Calculated properties

ordered Sn<sub>1.5</sub>Ge<sub>1.5</sub>N<sub>4</sub> in No. 146 by HSE06+D3(BJ) => calculated widest DOS gap near the Fermi level E<sub>F</sub> 1.990 eV, calculated energy gap between occupied and unoccupied states 1.990 eV
half-Heusler LuNiSb by PBE => calculated widest DOS gap near the Fermi level E<sub>F</sub> 0.225 eV, calculated energy gap between occupied and unoccupied states 0.225 eV